{"formula": "Janus SnSSe", "sg": "P3m1, no. 156", "xc": "SevenNet-0+D3(BJ) (machine-learned potential)", "volume [Å³/atom]": 23}
{"formula": "monoclinic HfZr2GeO8", "sg": "Pm, no. 6", "xc": "PBE0@PBE", "calculated widest gap near the Fermi level [eV]": 6.352, "calculated gap between filled and empty levels [eV]": 6.352}
{"formula": "cubic VFeBi", "sg": "F-43m, no. 216", "case": "W dopant on a vanadium site, 1/8 substitution", "xc": "vdW-DF-cx", "remark": "doubtful: the moment doesn't fit the electron count, so bands are partly filled on this k-mesh", "net spin moment of the cell [μB]": 0.778, "largest spin moment on one atom [μB]": 0.226}
{"formula": "tetragonal TiVO4(100) surface", "sg": "I-4m2, no. 119", "case": "5.6 Å thick layer", "xc": "DFT-PBE", "work function [eV]": 4.6}
{"formula": "C54 TiGe2(100) surface", "sg": "Fddd, no. 70", "case": "3.8 Å thick layer", "xc": "DFT (LDA)", "density of states within about 0.2 eV of the Fermi level [states/eV per atom]": 0.708}
{"formula": "rhombohedral InGaPAs(11-20) surface", "sg": "R3m, no. 160", "case": "4.1 Å thick layer", "xc": "DFT (LDA)", "ionization energy [eV]": 5.4}
{"formula": "MgSc2Ga2", "sg": "P4/mbm", "case": "(100) surface, 3.6 Å film", "xc": "DFT-r2SCAN", "surface energy [J/m2]": 1.5}
{"formula": "tetragonal NiCo2S4", "sg": "I4_1/amd, no. 141", "case": "neutral Ni vacancy, simulation box of 28 atoms", "xc": "DFT-PBEsol", "mean outward shift of the defect site's first shell of neighbours [Å]": -0.001, "largest shift of a host atom [Å]": 0.038}